DFT results

SrGa2P2 (P63/mmc) / PBEsol / theoretical band gap Eg 0.00 eV
MgPbSn2Te4 (P2/m) / LDA / theoretical band gap Eg 0.00 eV
trigonal Ge2Bi2Te5, -2.4% biaxial strain in the (0001) plane, other dimensions held / PBE0@PBE / theoretical band gap Eg 1.18 eV
Sr3In2O4Te2 (R-3m), at 4.5 GPa / HSE06+D3(BJ) (remark: doubtful: it relaxed to a cell whose proportions differ from the given one's by over 8%) / theoretical band gap Eg 0.00 eV
CaAgBi (P63mc) / HSE06 / theoretical band gap Eg 0.19 eV
h-WO3 (P6/mmm), +1% biaxial strain in the (11-20) plane / HSE06 / theoretical band gap Eg 1.66 eV [experimental value: WO3 (hexagonal, P6/mmm): optical gap = 3.17 eV (nanostructure, hydrothermal nanosheet film grown with 20% ethanol, UV-Vis Tauc plot)]
Mn6S4SeTe (Cm) / LDA (remark: not the ground state) / theoretical band gap Eg 0.00 eV
Pb3In2Zn2P4 (P-3m1), on the lattice of Pb3Ag2Zn2P4 / OFR2 / theoretical band gap Eg 0.00 eV